First-principles data

1. SrNi2ZnF8 (Cmmm): DFT (PBEsol) shear modulus (Hill average) 28.57 GPa, Young's modulus (Hill average) 77.81 GPa, largest spin moment on one atom 1.676 μB, Poisson's ratio (Hill average) 0.362, longitudinal speed of sound in a polycrystal 5.400 km/s, transverse speed of sound in a polycrystal 2.514 km/s